Calculated properties

Calculations on bis(ethylbenzene)molybdenum adsorbed on a full inhibitor layer of (dimethylamino)trimethylsilane (bound by SiMe3(NMe2) + H* → SiC3H9* + C2H7N; 2.7 per nm²) on a-Al2O3 (7.2 OH/nm²) (A = 1.11 nm² per cell) with optB88-vdW//r²SCAN+rVV10 (remark: not checked against measurements; crowded by its periodic images; one patch of a glass that a learned potential made; the slab has a lower form) yield an energy change on adsorption of the intact molecule (negative if bound) of -1.16 eV. With HSE06 ΔSCF on r²SCAN geometries, we obtain for a metal with a share of the trapped electrons at interstitial H (charge -1; with two electrons trapped on metals) in amorphous 1:2:1 indium-gallium-zinc oxide (remark: not checked against measurements; a learned potential made the glass; some sites may ionize in a larger cell; some sites include a lasting rearrangement of the glass; most sites are probably less stable than at charge +1) a dispersion (1 s.d.) of zinc 2p core-level shifts among the 4 such sites occupied by zinc of 0.34 eV. Calculations on an O atom (neighbours Ga at 1.86 Å (which has 3 O), Ga at 1.91 Å (4 O), In at 2.11 Å (5 O); 2.32 Å from the defect) at an O vacancy (charge +1; the missing O was bonded to 1 In, 1 Ga and 1 Zn; nearest metals Ga at 1.7 Å, Zn at 2.0 Å, In at 2.5 Å, Ga at 3.1 Å and In at 3.5 Å) in amorphous In-Ga-Zn oxide (In:Ga:Zn = 1:3:2) with HSE06 on r²SCAN geometries (remark: a learned potential made the glass; this form is never the stable one in HSE06) yield an integrated s spin density within the atom's PAW sphere of 0.008 electrons and a p-projected spin density integrated over the atomic PAW sphere of 0.044 electrons. Calculations on the reaction H(g) → H(surface) on monolayer MoS2, after adsorbing 5.7 H per nm² (1.40 nm² cell) with rev-vdW-DF2//r²SCAN+rVV10 (remark: not checked against measurements; this coverage is unstable against its neighbours, or a lower structure was missed) yield a mean differential reaction energy over the range from zero to this coverage of -1.10 eV. With CCSD(T)//ωB97X-D3(BJ), we obtain for gaseous B(OH)3 (name: trihydroxyborane) (remark: not checked against measurements) a vertical ionization potential of 12.48 eV and an adiabatic ionization potential of 11.84 eV. Calculations on an adlayer of Al(CH3) on Ni(111) (0.85 nm² cell) with r²SCAN+rVV10//rev-vdW-DF2 (remark: not checked against measurements; at best metastable in rev-vdW-DF2; lies above a mixture of thinner and denser layers in rev-vdW-DF2) yield a ΔEf per adsorbate at 11.8 nm^-2 vs. Al(s), CH4(g), H2(g), mean of -0.07 eV. With r²SCAN+rVV10, we obtain for strontium- and zirconium-codoped wurtzite GaN, with 8.33% and 8.33% of cation sites occupied, respectively (cell and ions relaxed to zero stress, single Ga40Sr4Zr4N48 SQS cell) a volume per cation of 24.51 Å³, an axial ratio c/a of 1.603 and a ⟨u⟩ of 0.3811. Calculations on an interstitial Ti atom in alpha-gallium oxide [R-3c] with r²SCAN with HSE06 band edges (remark: a lower state may be missing; less sure for a partly filled d or f shell; an unsure finite-size correction; a charge may not be stable; the host's gap may be too narrow) yield a (3+/2+) triple donor level above the valence band of 3.58 eV and a (3+/2+) triple donor level below the conduction band of 1.05 eV. With dielectric-dependent range-separated hybrid r²SCAN, we obtain for Se on Zr's site in free-standing monolayer 1T-ZrSe2 a preferred charge state when the Fermi level lies at the middle of the band gap of 0.00 e, a largest stable q (signed) of 0.00 e and a minimum stable charge state of -2 e. Calculations on TiRuSi [Pnma] (r2SCAN structure, axes b < a < c) with LAK yield a ballistic conductance per unit area across the (111) plane of 0.108 ×10¹⁵ S/m². Calculations on the elementary step RhCl(PF3)2* + * → Rh(PF3)2* + Cl* on Rh(111) with r²SCAN+rVV10//rev-vdW-DF2 (remark: the same calculation in rev-vdW-DF2 missed its lab check; it probably has a faster way to split; the slab's lower magnetic state isn't used) yield an activation barrier relative to the adsorbed reactant of 0.20 eV and a transition-state level on the energy profile, with the gas-phase reactant as zero of -3.66 eV. With scalar-relativistic r²SCAN, we obtain for a free pair of neutral scandium and barium atoms (lowest state found, referenced to the free atoms) (remark: not checked against measurements) a two-body interaction energy at 1.2 Å separation of 82.38 eV, a two-body interaction energy at 1.3 Å separation of 56.62 eV, a two-body interaction energy at 1.4 Å separation of 39.38 eV, a two-body interaction energy at 1.5 Å separation of 27.27 eV, a two-body interaction energy at 1.6 Å separation of 18.62 eV and a two-body interaction energy at 1.8 Å separation of 8.299 eV.